[DD-PBE0 on HSE06 geometries] wurtzite gallium nitride in P63mc, no. 186, substitutional Fe on the Ga site, charge 0, spin 5/2, about C3v symmetry, nucleus: Ga with 4 N at 1.94 to 1.95 Å, 3.19 Å from the atom with the most spin, mean of 6 alike (remark: the isotropic part lacks core polarization): A_iso(⁶⁹Ga) = 7.01 MHz, b(⁶⁹Ga) (axial hf term, A∥ = a + 2b) = 0.99 MHz